Calculations on Cu1 Mo1 Ti2 [#123] with PET-MAD-S 1.6 (machine-learned potential) yield a mean atomic volume of 15.0 Å^3/atom. With vdW-DF2, we obtain for Pt4PdNi5 [P4/mmm] an average DOS within approximately ±0.2 eV of the Fermi level of 1.525 states/eV per atom, a spin polarization near EF of -36.49 % and a largest on-site spin moment of 0.630 Bohr magnetons. With DFT (r2SCAN), we obtain for the (11-20) face of Ba1 Cu1 Ge1 Sr1 [#160] (4.3 Å film) an average DOS within approximately ±0.2 eV of the Fermi level of 0.590 states/eV per atom. With DFT (r2SCAN), we obtain for a neutral Zn-on-Te antisite defect (ZnTe) (site 4 of 8) in ordered Hg0.625Zn0.375Te [#1] (32-atom cell, from the pure elements) an E_form of 2.34 eV. With HISS+SOC, we obtain for the (100) face of Ir1 Si2 Y2 [#127] (9.7 Å film) a calculated energy gap of 0.00 eV. Calculations on a two-dimensional crystal of Bi1 F1 S1 [#156] (3 layers) with r2SCAN+D3(BJ) yield a calculated energy gap of 0.33 eV. With HSE06+D3, we obtain for a two-dimensional crystal of ordered InSe0.5S0.5 [#31] (1 layer) an electron affinity of 4.11 eV. With DFT (r2SCAN), we obtain for the neutral Se vacancy (VSe) in As3 Sc10 Se3 [#189] (32-atom cell) an average DOS within approximately ±0.4 eV of the Fermi level of 0.786 states/eV per atom. Calculations on Co1 Ir1 Si2 Sr1 [#119] with SevenNet-0 (machine-learned potential) yield an elastic constant C44 of 39.08 GPa, a Hill-averaged Poisson ratio of 0.317, a polycrystalline longitudinal elastic wave velocity vl of 4.260 km/s, a S-wave velocity of the polycrystalline material of 2.203 km/s and an elastic-constant Debye temperature TD of 282.2 K. With DFT (r2SCAN), we obtain for a (110) slab of Cu1 Pd2 V1 (about 8 Å thick, with Au for the outermost Cu) a calculated energy gap of 0.00 eV. With hybrid DFT (HSE06), we obtain for Cu2GeTe3 [Cm] a calculated energy gap of 0.00 eV. With DFT (LDA), we obtain for the neutral Te vacancy (VTe) in Br4 I2 Rb2 Te1 [#87] (36-atom cell, from the pure elements) (remark: doubtful: it includes the strain energy of another functional's geometry) an E_form of 2.16 eV. With r2SCAN+rVV10, we obtain for the neutral Nb vacancy (VNb) in Mn4 Nb1 Zr1 [#216] (24-atom cell) an average DOS within approximately ±0.4 eV of the Fermi level of 0.904 states/eV per atom, a spin polarization near EF of 5.91 %, a total spin magnetic moment of the cell of 27.33 Bohr magnetons and a largest on-site spin moment of 2.499 Bohr magnetons. With DFT (PBEsol), we obtain for a (101) film of TaAu (about 8 Å thick ({221} on the underlying cubic axes), with Hg for the outermost Au) a work function φ of 4.39 eV. Calculations on the (100) face of Ge2 Pd7 Sn1 [#139] (4.0 Å film) with DFT (PBEsol) (remark: doubtful) yield an average DOS within approximately ±0.2 eV of the Fermi level of 0.472 states/eV per atom. Calculations on Ga1 Rh1 Zr4 [#97] with hybrid DFT (HSE06) yield a calculated energy gap of 0.00 eV. Calculations on the (11-20) face of Br2 Li4 N1 Na1 [#166] (5.7 Å film) with r2SCAN+D3(BJ)-ATM yield an E_surf of 0.42 J/m². Calculations on neutral B in an interstitial position (B_{i}) in Au3 Cu13 [#38] (32-atom cell) with HSE03 yield an average DOS within approximately ±0.4 eV of the Fermi level of 0.231 states/eV per atom. Calculations on the (101) face of Ga1 Rh1 Sr1 [#129] (7.5 Å film) with DFT (LDA) yield an average DOS within approximately ±0.2 eV of the Fermi level of 0.742 states/eV per atom. Calculations on Ag5 Cu4 [#42] with MACE-MPA-0 (machine-learned potential) yield a formation energy from the elements of 0.09 eV per atom. With PET-OMAD-S (machine-learned potential), we obtain for Mg1 Si1 Te4 Tl2 [#121] a G_Hill of 11.37 GPa, an E_Hill of 29.21 GPa, an elastic constant C11 of 33.69 GPa, an elastic constant C12 of 12.88 GPa, an elastic constant C13 of 16.05 GPa and an elastic constant C33 of 51.60 GPa. Calculations on As2 Ba1 Ni1 V1 [#119] with DFT (PBEsol) yield a lowest Γ-point phonon frequency excluding acoustic modes (imaginary reported as negative) of 84.91 cm-1. With DFT (PBEsol), we obtain for Cr1 Ti2 [#139] an average DOS within approximately ±0.2 eV of the Fermi level of 1.747 states/eV per atom and a ⟨vF⟩ of 2.435 10⁵ m/s. With hybrid DFT (HSE06), we obtain for Co4 P2 Zr1 [#136] a calculated energy gap of 0.00 eV.